Computed values

Within ωB97M-V//ωB97X-D3(BJ), the gas-phase dissociation Mo(NtBu)Cl⁻ → MoCl⁻ + NtBu (remark: not checked against measurements; a ground state's spin is unsure) is found to have an energy of dissociation at 0 K of 4.75 eV.
the gas-phase dissociation HfCp2⁺ → HfCp⁺ + Cp was studied in ωB97M-V//ωB97X-D3(BJ) (remark: not checked against measurements; a ground state's spin is unsure; spin-contaminated), where its energy of dissociation at 0 K equals 5.25 eV.
Within ωB97M-V//ωB97X-D3(BJ), the gas-phase dissociation Ni(MeCp)(allyl)⁻ → Ni(MeCp)⁻ + allyl (remark: not checked against measurements; a ground state's spin is unsure) is found to have an energy of dissociation at 0 K of 2.73 eV.
the gas-phase dissociation WCp(CO)(NO)⁻ → WCp(CO) + NO⁻ was studied in ωB97M-V//ωB97X-D3(BJ) (remark: not checked against measurements; the double hybrid and the other functionals disagree; a ground state's spin is unsure), where its energy of dissociation at 0 K equals 5.11 eV.
Within ωB97M-V//ωB97X-D3(BJ), the gas-phase dissociation InCl2(StBu)⁺ → InCl(StBu)⁺ + Cl (remark: not checked against measurements) is found to have an energy of dissociation at 0 K of 1.95 eV.
Within ωB97M-V//ωB97X-D3(BJ), rearranged CFClI2⁺ → CFI2 + Cl⁺ (gas phase) (remark: not checked against measurements) is found to have an energy of dissociation at 0 K of 6.79 eV.
the gas-phase dissociation PCl2(SH)⁺ → PCl2⁺ + SH was studied in ωB97M-V//ωB97X-D3(BJ) (remark: not checked against measurements), where its energy of dissociation at 0 K equals 1.89 eV.
the gas-phase dissociation GaMe2(OMe)⁺ → GaMe(OMe) + CH3⁺ was studied in ωB97M-V//ωB97X-D3(BJ) (remark: not checked against measurements), where its energy of dissociation at 0 K equals 4.12 eV.
Within ωB97M-V//ωB97X-D3(BJ), the gas-phase dissociation SnMe2(OMe)2⁻ → SnMe(OMe)2⁻ + CH3 (remark: not checked against measurements) is found to have an energy of dissociation at 0 K of 0.62 eV.
CO elimination from gaseous RhH(CO)2⁺ yielding RhH(CO)⁺ was studied in ωB97M-V//ωB97X-D3(BJ) (remark: not checked against measurements), where its energy of dissociation at 0 K equals 1.64 eV.
the gas-phase dissociation CF3CF=CHF⁺ → CHFCFCF2⁺ + F (parent molecule: (Z)-1,2,3,3,3-pentafluoropropene) was studied in ωB97M-V//ωB97X-D3(BJ) (remark: not checked against measurements), where its energy of dissociation at 0 K equals 2.50 eV.
Within ωB97M-V//ωB97X-D3(BJ), the gas-phase dissociation InMe2(dmp)⁺ → InMe2⁺ + dmp (dmp: 3-dimethylaminopropyl) (remark: not checked against measurements) is found to have an energy of dissociation at 0 K of 2.06 eV.
the gas-phase dissociation GaMe(SiMe3)⁺ → Ga(SiMe3)⁺ + CH3 was studied in ωB97M-V//ωB97X-D3(BJ) (remark: not checked against measurements), where its energy of dissociation at 0 K equals 2.86 eV.
Within ωB97M-V//ωB97X-D3(BJ), the unimolecular decomposition of isolated Fe(C6H6)⁺ to C6H6 and Fe⁺ (remark: not checked against measurements; unsure, as CCSD(T) disagrees; a structure keeps a stray imaginary mode; a ground state's spin is unsure) is found to have an energy of dissociation at 0 K of 2.94 eV.
Within ωB97M-V//ωB97X-D3(BJ), the SnF3⁺ + Br dissociation pathway of isolated SnF3Br⁺ (remark: not checked against measurements) is found to have an energy of dissociation at 0 K of 1.54 eV.
the gas-phase dissociation TaCl5(SMe2)⁻ → TaCl4(SMe2)⁻ + Cl was studied in ωB97M-V//ωB97X-D3(BJ) (remark: not checked against measurements), where its energy of dissociation at 0 K equals 4.24 eV.
the gas-phase dissociation GeMe3(OH)⁺ → GeMe3⁺ + OH was studied in ωB97M-V//ωB97X-D3(BJ) (remark: not checked against measurements), where its energy of dissociation at 0 K equals 1.62 eV.
Within ωB97M-V//ωB97X-D3(BJ), the gas-phase dissociation TiCl3(NMe2)⁻ → TiCl2(NMe2)⁻ + Cl (remark: not checked against measurements) is found to have an energy of dissociation at 0 K of 5.02 eV.
Within ωB97M-V//ωB97X-D3(BJ), the Mo(CO) + N2⁺ product channel in the gas-phase dissociation of Mo(CO)(N2)⁺ (remark: not checked against measurements; unsure, as CCSD(T) disagrees) is found to have an energy of dissociation at 0 K of 10.58 eV.
Within ωB97M-V//ωB97X-D3(BJ), the gas-phase fragmentation pathway [SeI]⁺ → [I]⁺ + Se (remark: not checked against measurements) is found to have an energy of dissociation at 0 K of 3.35 eV.
Within ωB97M-V//ωB97X-D3(BJ), the gas-phase dissociation Hf(OMe)3(SMe)⁺ → Hf(OMe)3 + SMe⁺ (remark: not checked against measurements) is found to have an energy of dissociation at 0 K of 5.09 eV.
Within ωB97M-V//ωB97X-D3(BJ), the gas-phase dissociation SiMe2(NiPr2)⁻ → SiMe2 + NiPr2⁻ (remark: not checked against measurements) is found to have an energy of dissociation at 0 K of 2.94 eV.
the gas-phase fragmentation of BH(NH2)2⁺ to H⁺ and neutral B(NH2)2 was studied in ωB97M-V//ωB97X-D3(BJ) (remark: not checked against measurements), where its energy of dissociation at 0 K equals 8.73 eV.
gas-phase elimination of an atomic bromine anion from LaBr2(NH2)⁻ to leave LaBr(NH2) was studied in ωB97M-V//ωB97X-D3(BJ) (remark: not checked against measurements), where its energy of dissociation at 0 K equals 2.52 eV.